First-principles data

1. monoclinic NbSbSe4 (C2/m, No. 12), two-dimensional crystal, 1-layer-thick film: rev-vdW-DF2 (remark: doubtful: the cells may differ in a second way, such as a distortion that only some of them made, so their differences needn't come from the stated change) average DOS within approximately ±0.2 eV of the Fermi level 0.206 states/eV per atom
2. monoclinic Cu5Mg (C2/m, No. 12), (100) slab, 7.8 Å slab: WC average DOS within approximately ±0.2 eV of the Fermi level 0.309 states/eV per atom
3. orthorhombic Al6CuRu5 (Immm, No. 71), neutral point defect O_{i}, calculated in a cell of 24 atoms: PBEsol+DMFT maximum long-time d-shell magnetic moment in the paramagnetic phase 0.134 Bohr magnetons, max. d-shell μ_inst 1.429 Bohr magnetons
4. tetragonal zinc oxide (ZnO) (I4/m, No. 87), (110) slab, 5.8 Å slab: HSE06 hybrid DFT surface energy per unit area 0.5 J/m2